DFT results

With DFT (r2SCAN), we obtain for monoclinic MgCd2O3 in Cc, monoclinic (remark: signs depend on the cell's orientation) a piezoelectric stress coefficient (e11) of -0.70 C/m², a piezoelectric stress coefficient (e12) of 0.73 C/m², a piezoelectric stress coefficient (e13) of -0.01 C/m², a piezoelectric stress coefficient (e15) of -0.47 C/m², a piezoelectric stress coefficient (e24) of -0.48 C/m² and a piezoelectric stress coefficient (e26) of 0.69 C/m².
Calculations on triclinic SeS2 in P1, triclinic with r2SCAN+rVV10 and r2SCAN (remark: signs depend on the cell's orientation) yield a piezoelectric stress coefficient (e11) of 0.03 C/m², a piezoelectric stress coefficient (e12) of 0.08 C/m², a piezoelectric stress coefficient (e13) of 0.02 C/m², a piezoelectric stress coefficient (e14) of -0.02 C/m², a piezoelectric stress coefficient (e15) of 0.00 C/m² and a piezoelectric stress coefficient (e16) of 0.03 C/m².
With r2SCAN and HSE06, we obtain for orthorhombic BaSrCu2O4 in Amm2, orthorhombic (remark: signs depend on the cell's orientation) a piezoelectric stress coefficient (e15) of 0.16 C/m², a piezoelectric stress coefficient (e24) of -0.47 C/m², a piezoelectric stress coefficient (e31) of -0.17 C/m², a piezoelectric stress coefficient (e32) of 0.10 C/m² and a piezoelectric stress coefficient (e33) of -0.22 C/m².
With DFT (r2SCAN), we obtain for orthorhombic Ga2AlN3 in Imm2, orthorhombic (remark: signs depend on the cell's orientation) a piezoelectric stress coefficient (e15) of 0.40 C/m², a piezoelectric stress coefficient (e24) of -0.41 C/m², a piezoelectric stress coefficient (e31) of 0.43 C/m², a piezoelectric stress coefficient (e32) of -0.41 C/m² and a piezoelectric stress coefficient (e33) of -0.01 C/m².
With r2SCAN+rVV10 and r2SCAN, we obtain for rhombohedral MgCdSeS in R3m, rhombohedral (remark: signs depend on the cell's orientation) a piezoelectric stress coefficient (e15) of 0.12 C/m², a piezoelectric stress coefficient (e22) of 0.22 C/m², a piezoelectric stress coefficient (e31) of 0.16 C/m² and a piezoelectric stress coefficient (e33) of -0.34 C/m².
With DFT (r2SCAN), we obtain for monoclinic KTbP4O12 in P2_1, monoclinic (remark: signs depend on the cell's orientation) a piezoelectric stress coefficient (e14) of -0.12 C/m², a piezoelectric stress coefficient (e16) of 0.05 C/m², a piezoelectric stress coefficient (e21) of -0.11 C/m², a piezoelectric stress coefficient (e22) of -0.34 C/m², a piezoelectric stress coefficient (e23) of 0.11 C/m² and a piezoelectric stress coefficient (e25) of -0.21 C/m².
With r2SCAN+rVV10 and r2SCAN, we obtain for tetragonal ZnInGaSe4 in I-4, tetragonal (remark: signs depend on the cell's orientation) a piezoelectric stress coefficient (e14) of 0.15 C/m², a piezoelectric stress coefficient (e15) of 0.02 C/m², a piezoelectric stress coefficient (e31) of 0.00 C/m² and a piezoelectric stress coefficient (e36) of 0.17 C/m².
Calculations on ZnIn2TeS3 in P1 with r2SCAN+rVV10 and r2SCAN (remark: signs depend on the cell's orientation) yield a piezoelectric stress coefficient (e21) of -0.08 C/m², a piezoelectric stress coefficient (e22) of -0.07 C/m², a piezoelectric stress coefficient (e23) of -0.06 C/m², a piezoelectric stress coefficient (e24) of 0.11 C/m², a piezoelectric stress coefficient (e25) of 0.20 C/m² and a piezoelectric stress coefficient (e26) of -0.02 C/m².
With DFT (r2SCAN), we obtain for orthorhombic CsTaB2O6 in Pmn2_1, orthorhombic (remark: signs depend on the cell's orientation) a piezoelectric stress coefficient (e15) of 0.25 C/m², a piezoelectric stress coefficient (e24) of -0.21 C/m², a piezoelectric stress coefficient (e31) of 1.08 C/m², a piezoelectric stress coefficient (e32) of -0.09 C/m² and a piezoelectric stress coefficient (e33) of 0.15 C/m².
With r2SCAN+rVV10 and r2SCAN, we obtain for C4H12BKO12Sr in P1 (remark: signs depend on the cell's orientation) a piezoelectric stress coefficient (e11) of 0.05 C/m², a piezoelectric stress coefficient (e12) of -0.13 C/m², a piezoelectric stress coefficient (e13) of 0.21 C/m², a piezoelectric stress coefficient (e14) of -0.10 C/m², a piezoelectric stress coefficient (e15) of -0.13 C/m² and a piezoelectric stress coefficient (e16) of -0.09 C/m².
Calculations on monoclinic BaTi2O5 in C2, monoclinic with DFT (r2SCAN) (remark: signs depend on the cell's orientation) yield a piezoelectric stress coefficient (e34) of -0.55 C/m² and a piezoelectric stress coefficient (e36) of 0.10 C/m².
With r2SCAN and HSE06, we obtain for triclinic Cu2Mg(PO4)2 in P1, triclinic (remark: signs depend on the cell's orientation) a piezoelectric stress coefficient (e21) of 0.30 C/m², a piezoelectric stress coefficient (e22) of 0.42 C/m², a piezoelectric stress coefficient (e23) of 0.30 C/m², a piezoelectric stress coefficient (e24) of -0.17 C/m², a piezoelectric stress coefficient (e25) of 0.13 C/m² and a piezoelectric stress coefficient (e26) of -0.04 C/m².